Computed values

| Crystal | Theory | Result |
|---|---|---|
| film of Sm(0001) on GaSb(110) | r2SCAN+rVV10 | minimum atom–atom distance between film and substrate 2.92 Å; dipole-induced potential shift at the interface -0.89 eV |
| film of WN(10-10) on CaB2O4(001) | r2SCAN+rVV10 | minimum atom–atom distance between film and substrate 1.62 Å; dipole-induced potential shift at the interface 1.26 eV |
| film of Ti3Al(0001) on ZrSe2(0001) | r2SCAN+rVV10 | minimum atom–atom distance between film and substrate 2.47 Å; dipole-induced potential shift at the interface -0.90 eV |
| film of TiO2(112) [I4_1/amd] on rhombohedral LaAlO3(01-12) | r2SCAN+rVV10 | minimum atom–atom distance between film and substrate 1.82 Å |
| film of Fe(111) on GaS(0001) | r2SCAN+rVV10 | minimum atom–atom distance between film and substrate 2.21 Å; dipole-induced potential shift at the interface -0.39 eV |
| film of Nb3Sn(110) on TeO3(01-12) | r2SCAN+rVV10 | minimum atom–atom distance between film and substrate 2.00 Å; dipole-induced potential shift at the interface -3.15 eV |
| film of MoP(10-11) on IrF3(0001) | r2SCAN+rVV10 | minimum atom–atom distance between film and substrate 2.12 Å; dipole-induced potential shift at the interface -2.33 eV |
| film of Ti2AlC(0001) on MgO(100) | r2SCAN+rVV10 | minimum atom–atom distance between film and substrate 2.39 Å; dipole-induced potential shift at the interface 2.84 eV |
| film of LaTe(100) on InGaO3(10-12) | r2SCAN+rVV10 | minimum atom–atom distance between film and substrate 2.22 Å; dipole-induced potential shift at the interface -2.64 eV |
| film of LaPb3(111) on CdBr2(0001) [4H polytype] | r2SCAN+rVV10 | minimum atom–atom distance between film and substrate 3.29 Å; dipole-induced potential shift at the interface -0.28 eV |
| film of TbHg(111) on Ca5P3O12F(0001) | r2SCAN+rVV10 | minimum atom–atom distance between film and substrate 2.26 Å; dipole-induced potential shift at the interface 0.72 eV |
| film of TaSi2(10-10) on BiInO3(100) | r2SCAN+rVV10 | minimum atom–atom distance between film and substrate 1.69 Å; dipole-induced potential shift at the interface -0.60 eV |
| film of V3Sn(100) on Ag2BaGeS4(001) | r2SCAN+rVV10 | minimum atom–atom distance between film and substrate 2.29 Å; dipole-induced potential shift at the interface -0.12 eV |
| film of CoSi2(111) on RbHgF3(100) | r2SCAN+rVV10 | minimum atom–atom distance between film and substrate 1.65 Å; dipole-induced potential shift at the interface 0.90 eV |
| film of NiAl(110) on TiCoSb(110) | r2SCAN+rVV10 | minimum atom–atom distance between film and substrate 2.46 Å; dipole-induced potential shift at the interface 1.14 eV |
| film of SrRuO3(100) on SrCN2(01-12) | r2SCAN+rVV10 | minimum atom–atom distance between film and substrate 2.09 Å; dipole-induced potential shift at the interface 1.96 eV |